PW6B95-D3(BJ)//ωB97X-D3(BJ) run on vapor-phase conversion of Co(CH2CHCH2)(CO)3 and AlH(CH3)2 into CoH(CO)3 and Al(CH2CHCH2)(CH3)2 by exchange of ligands (remark: not checked against measurements) finished: ΔHr(T = 298 K) = 42.0 kJ/mol